Calculated properties

HSE run on K3TaSe4 (space group I-43m, no. 217) finished: computed band gap = 2.87 eV